cubic scandium(III) oxide, vacancy–Mg complex (Vac(Sc)–Mg(Sc)), minimum-energy configuration at every charge state by DD-r2SCAN (remark: the spin is unsure; not checked against measurements) -> minimum principal component of the elastic dipole tensor for q = 0 (positive = expansive) -5.9 eV, P2 (q = 0), elastic dipole tensor eigenvalue with P1 ≤ P2 ≤ P3 (positive for expansion) 4.6 eV, largest principal value of the elastic dipole tensor in charge state 0 (positive for lattice expansion) 7.8 eV